First-principles data

When Ba2SrCl6 in Immm, no. 71 is calculated with r2SCAN+rVV10, the crystallographic density Dx is 3.44 g/cm3, the decomposition energy (negative if stable) is 23 meV per atom and the cohesive energy is 4.56 eV per atom.

We ran r2SCAN meta-GGA on Li3Al2H8(BH4) in P2_1/c, no. 14 and found that its crystallographic density Dx is 0.90 g/cm3, its decomposition energy (negative if stable) is 45 meV per atom and its cohesive energy is 2.79 eV per atom.

We ran r2SCAN+rVV10 on AgInSi2As4 in I-4 and found that its crystallographic density Dx is 5.16 g/cm3, its decomposition energy (negative if stable) is 36 meV per atom and its cohesive energy is 3.58 eV per atom.

We ran r2SCAN+rVV10 on Sr3TaO4(PO4) in R3m and found that its crystallographic density Dx is 5.45 g/cm3, its decomposition energy (negative if stable) is 104 meV per atom and its cohesive energy is 6.31 eV per atom.